According to r2SCAN, a neutral Ta monovacancy (VTa) (site 2 of 2) in intermetallic Ta3NbCo12 (space group Cmmm) (32-atom cell) has an electronic density of states near the Fermi level (within about 0.4 eV) of 0.659 states/eV per atom, a near-EF spin polarization of -82.69 %, a net magnetic moment of the simulation cell (spin only) of 19.36 Bohr magnetons and a maximum local spin moment of 1.356 Bohr magnetons.
At the PBEsol level, the (11-20) surface of Ni2AgAl3 (space group P3m1) (5.6 Å film) shows a work function φ of 4.3 eV.
According to PBEsol, neutral antisite P on the In sublattice (PIn) (next to 4 As) in In2Ga5P2As5 (space group Imm2) (28-atom cell, from the pure elements) has an E_form of 1.9 eV.
According to SOGGA, the (11-20) surface of Ir2PdNi (space group R-3m) (6.7 Å film) has a work function φ of 4.9 eV.